## Bi2 Li3 Lu1 (I-42d, no. 122)
r²SCAN with spin-orbit coupling results
spin splitting at the valence edge in r2SCAN: 58 meV
Rashba coefficient of the valence edge in r2SCAN: 0.50 eV Å
spin splitting at the conduction edge in r2SCAN: 0.000 meV
Rashba coefficient of the conduction edge in r2SCAN: 0.08 eV Å
share of the conduction edge's spins on one axis in r2SCAN: 50 %

## ScHfOs2Ir6 (Amm2), no spin
r²SCAN results
bulk modulus: 299 GPa

## Li2 Mg5 Ni3 O10 (P-1, no. 2)
HSE results
computed least direct gap: 2.71 eV
density: 4.41 g/cm³

## Mn3 Sb1 (I4/mmm, no. 139)
GGA-PBE results
volume: 14.2 Å³/atom

## K3TeBr2 (P-62m)
GGA-PBE results
density: 2.75 g/cm³
energy above competing phases: 54 meV/atom
cohesive energy: 2.71 eV/atom

## Co2 Mn1 Si2 Tm1 (Pmn21, no. 31)
r²SCAN results
energy of formation: -0.56 eV/atom

## As2 Mn2 Ra1 (I4/mmm, no. 139)
r²SCAN+rVV10 results
energy of formation: -0.95 eV/atom

## Ca1 Pb1 Sr1 (Pnma, no. 62)
r²SCAN results
energy of formation: -0.76 eV/atom